Calculated properties

- SrIn4 (space group I4/mmm): r²SCAN resistivity times mean free path, ρλ (along c) 63.49 10⁻¹⁶ Ω m²
- Y3AgZn2 (space group P-3m1): PBEsol resistivity times mean free path, ρλ (along c) 23.73 10⁻¹⁶ Ω m²
- CaRu2Ge2 (space group I4/mmm): r²SCAN resistivity times mean free path, ρλ (along c) 41.46 10⁻¹⁶ Ω m²
- La2Ni (space group I4/mcm): PBEsol resistivity times mean free path, ρλ (along c) 13.22 10⁻¹⁶ Ω m²
- PdNiSi (space group P4_2/mmc): r²SCAN resistivity times mean free path, ρλ (along c) 6.624 10⁻¹⁶ Ω m²
- Sc2SeP (space group R-3m): r²SCAN (remark: doubtful) resistivity times mean free path, ρλ (along c) 25.13 10⁻¹⁶ Ω m²
- CaPd2Ge2 (space group I4/mmm): r²SCAN resistivity times mean free path, ρλ (along c) 11.62 10⁻¹⁶ Ω m²
- Cu3Sn (space group I4/mmm): r²SCAN (remark: doubtful: two programs disagree under PBEsol) resistivity times mean free path, ρλ (along c) 9.780 10⁻¹⁶ Ω m²